DFT results

PBEsol gives FeAgCu2 (I-4m2) a volume of 12.9 Å³ per atom.
HSE06 predicts that rhombohedral NaBiS2 (R3m, no. 160) (R3m ordering, 55% unlike pairs) has a volume of 24.8 Å³ per atom.
r2SCAN gives tetragonal WRu8 (I4/mmm, no. 139) a volume of 13.8 Å³ per atom.
r²SCAN+D3(BJ) predicts that monoclinic TeAsI (P2_1/m, no. 11) (biaxially strained by +1.2% in the (100) plane) has a volume of 33.3 Å³ per atom.